PBEsol gives ScAlBi2O6 (Cm) (remark: doubtful: the cell and its end members may not have kept one structure) a ΔE_mix vs. C2/m ScBiO3 and C2/m AlBiO3 of 20.03 meV per atom.